Q: What does a mean-field microkinetic model on RPBE//rev-vdW-DF2 (worse than guessing on published processes) give for CpRu(CO)2Et + O3 thermal ALD of Ru on an Ru(0001) substrate (doses: 10 Pa for 2 s then 100 Pa for 10 s, with 5 s purges) (remark: this model missed its lab check; the model has no sink for the precursor's carbon, so any that stays limits growth; etching; that may be false, as this functional puts deposition too far uphill; etching may be this functional's error)?
A: The net GPC (Ru, 400 °C) is -0.54 atoms/nm².

Q: What does a mean-field microkinetic model on optB88-vdW//rev-vdW-DF2 (worse than guessing on published processes) give for thermal ALD of RuSi on Ru/Si-terminated CsCl-type RuSi(110) from Ru(acac)2(CO)2, then SiH3CH3 (doses: 10 Pa for 2 s then 100 Pa for 10 s, with 5 s purges, acac: acetylacetonate) (remark: this model missed its lab check; the model has no sink for the precursor's carbon, so any that stays limits growth; saturation is unsure, as dense layers rebuild the surface; no growth of RuSi, with solid SiO2 favoured; that may be false, as this functional puts deposition too far uphill)?
A: The net GPC (Ru, 200 °C) is 0.00 atoms/nm², the net GPC (Si, 200 °C) is 0.00 atoms/nm², the net GPC (Ru, 300 °C) is 0.00 atoms/nm², the net GPC (Si, 300 °C) is 0.00 atoms/nm², the net GPC (Ru, 400 °C) is 0.00 atoms/nm² and the net GPC (Si, 400 °C) is 0.00 atoms/nm².